At the r²SCAN level, a nanosheet of Cl6 Si1 Zn1 shows a hole mass (harmonic mean over directions) of 1.874 m_e.
In the lab, unstrained SiC (4H, P63mc) shows a hole mass of 1 m_e (density-of-states). According to GFN1-xTB (tight binding), 2H-SiC (-2.25% uniaxial strain along [11-20], other dimensions held) has a hole mass (harmonic mean over directions) of 1.065 m_e, an energy relative to the unstrained cell of 7.305 meV/atom and a uniaxial stress, positive in tension of -9.329 GPa.
According to r²SCAN, In5GaAl2N8 [Cm] (-3.6% biaxial strain in the (001) plane, other dimensions held) has a hole mass (harmonic mean over directions) of 0.440 m_e, an energy relative to the unstrained cell of 43.63 meV/atom and a mean in-plane stress, positive in tension of -14.93 GPa.
At the optB88-vdW level, InBN2 [R3m] (at 10 GPa) shows a hole mass (harmonic mean over directions) of 0.369 m_e.
At the WC level, Ge3 N8 Si2 Sn1 [Pm] (+2.4% uniaxial strain along [100]) (remark: doubtful) shows a hole mass (harmonic mean over directions) of 1.667 m_e.
According to PBEsol, O4 Si1 Ti1 [P2] (-1% biaxial strain in the (001) plane) (remark: doubtful) has a hole mass (harmonic mean over directions) of 2.232 m_e.
At the PBEsol level, La1 Lu1 O3 [P3m1] shows a hole mass (harmonic mean over directions) of 1.138 m_e, a shear modulus (Hill average) of 32.18 GPa, a Young's modulus (Hill average) of 89.47 GPa, an elastic constant C11 of 224.8 GPa and an elastic constant C12 of 153.2 GPa.
According to r²SCAN, O6 Pb2 Sc1 Ta1 [Pmm2] (+2% uniaxial strain along [001], other dimensions held) (remark: doubtful) has a hole mass (harmonic mean over directions) of 0.649 m_e.
According to r²SCAN, Bi1 Na1 O6 Ti2 [P4mm] (+1.5% biaxial strain in the (001) plane) has a hole mass (harmonic mean over directions) of 1.560 m_e.
At the PBEsol level, beta-quartz GeO2 (remark: doubtful) shows a hole mass (harmonic mean over directions) of 3.486 m_e.
At the PBE+D3 level, O2 Pb1 Sn1 [P4mm] (+2% uniaxial strain along [001], other dimensions held) shows a hole mass (harmonic mean over directions) of 2.048 m_e, an energy relative to the unstrained cell of 0.569 meV/atom and a uniaxial stress, positive in tension of 0.439 GPa.
At the PBEsol level, LiGaHf2O6 [Pmm2] (remark: doubtful) shows a hole mass (harmonic mean over directions) of 3.687 m_e.